DFT results

CaRh2O4 (Pnma) by DFT (r2SCAN) → average on-site force constant of Ca 132 N/m, average on-site force constant of Rh 472 N/m, average on-site force constant of O 229 N/m
ordered AgTe$_{0.5}$Se$_{0.5}$ (Cm, No. 8), hole carriers by r²SCAN + SOC (remark: The undoped crystal's own electrons and holes change the coefficient by 10 μV/K or more up to 10²¹ per cm³ at 300 K, up to 10²¹ at 600 K and up to 10²¹ at 900 K, and the second set's often at heavier doping and lower temperature too. Those values, of which some even have their sign reversed, hang on the overlap, and on giving electrons and holes the same relaxation time. r2SCAN can close a real gap. HSE06 gives these bands no gap) → S (900 K, doping 1e+18 cm⁻³) -25 μV K⁻¹, S (900 K, doping 1e+19 cm⁻³) -25 μV K⁻¹, S (900 K, doping 1e+20 cm⁻³) -24 μV K⁻¹, S (900 K, doping 1e+21 cm⁻³) -6 μV K⁻¹
NaPSr (P$\bar{6}$2m, No. 189) by r²SCAN + SOC → intrinsic carrier concentration at 900 K 1.2e+15 cm^-3
LaRhSi$_3$ (I4mm, No. 107) by DFT (r2SCAN) → TCR at 300 K 0.39 % per K, electrical resistivity at 77 K 3.6 micro-ohm cm, lowest 8 nm nanowire resistivity among the three axes at 300 K 47 micro-ohm cm, current-weighted average electron MFP ⟨ℓ⟩ at 300 K 6.3 nm, Drude relaxation time at 300 K 9.1 fs, electronic part of the thermal conductivity at 300 K derived from the electrical resistivity via the W–F law 25 W/m-K
O$_6$SrTa$_2$ (P4/mmm, No. 123), hole carriers by r²SCAN + SOC → S (600 K, doping 1e+18 cm⁻³) 785 μV K⁻¹, S (600 K, doping 1e+19 cm⁻³) 586 μV K⁻¹, S (600 K, doping 1e+20 cm⁻³) 389 μV K⁻¹, S (600 K, doping 1e+21 cm⁻³) 194 μV K⁻¹
Mn3SbTe3 (P63/m), at 300 K by r²SCAN+rVV10 (remark: metallic, and in good metals electrons carry most of the heat; the lattice part leaves out scattering by electrons, so may be too high) → single-grain lattice thermal conductivity κ$_l$ (a axis, 100 nm grain) 0.65 W/m-K, single-grain lattice thermal conductivity κ$_l$ (b axis, 100 nm grain) 0.65 W/m-K, intragranular κ$_{lat}$ along the c axis (grain size 100 nm) 1.5 W/m-K
GaPO3S (P1), holes by HSE06 + SOC → S (600 K, doping 1e+18 cm⁻³) 785 μV K⁻¹, S (600 K, doping 1e+19 cm⁻³) 586 μV K⁻¹, S (600 K, doping 1e+20 cm⁻³) 388 μV K⁻¹, S (600 K, doping 1e+21 cm⁻³) 192 μV K⁻¹
Na2BaMg(PO4)2 (P-3), electrons by HSE06 + SOC → S (900 K, doping 1e+18 cm⁻³) -536 μV K⁻¹, S (900 K, doping 1e+19 cm⁻³) -340 μV K⁻¹, S (900 K, doping 1e+20 cm⁻³) -157 μV K⁻¹
LiLa2MoO6 (P21/c) by r²SCAN+U → phonon cut-off frequency ν$_{max}$ 715 1/cm, DOS-weighted average phonon frequency ω$_{av}$ 313 1/cm, Debye temperature θ$_D$ from the average phonon frequency 600 K, largest phonon band gap 29 1/cm, vibrational zero-point energy 58.1 meV per atom, specific heat at constant volume at 298 K 0.422 J g⁻¹ K⁻¹
MoO$_5$S (P$\bar{1}$, No. 2) by hybrid DFT (HSE06) → ion-clamped dielectric constant 5.11, real part of the refractive index 2.26, Δn 1.229, R (below E$_g$) 0.149, electronic polarisability 12.1 Å³ per formula unit
Ba$_3$O$_6$W (R$\bar{3}$, No. 148) by DFT (r2SCAN) → ion-clamped dielectric constant 3.84, phonon contribution to the static permittivity 13.0, real part of the refractive index 1.96, Δn 0.040, R (below E$_g$) 0.105, electronic polarisability 21.5 Å³ per formula unit
Al$_3$Cs$_2$F$_{12}$Na (R$\bar{3}$m, No. 166), electron transport by HSE06 + SOC → peak thermoelectric power factor per relaxation time at 300 K 2.9 ×10¹⁰ W/(m K² s), peak thermoelectric power factor per relaxation time at 600 K 8.2 ×10¹⁰ W/(m K² s), peak thermoelectric power factor per relaxation time at 900 K 15 ×10¹⁰ W/(m K² s)
Zn3MoN4 (Pmn21), electrons by HSE06 + SOC → S (900 K, doping 1e+18 cm⁻³) -809 μV K⁻¹, S (900 K, doping 1e+19 cm⁻³) -611 μV K⁻¹, S (900 K, doping 1e+20 cm⁻³) -412 μV K⁻¹, S (900 K, doping 1e+21 cm⁻³) -216 μV K⁻¹
AsAu$_3$S$_3$ (R3c, No. 161), 300 K by DFT (r2SCAN) → frequency at 50% cumulative lattice thermal conductivity for 100 nm grains 33 1/cm, frequency at 90% cumulative lattice thermal conductivity for 100 nm grains 119 1/cm
Ag2ZnSiO4 (I-4) by DFT (r2SCAN) → maximum energy harvesting figure of merit 6.2 GPa
F$_6$GaInNi (P312, No. 149) by r²SCAN+U and HSE06 → highest electromechanical coupling k² in the thickness-shear mode 0.0 %, max. e31,f (clamped film) 0.03 C m⁻², maximum energy harvesting figure of merit 0.02 GPa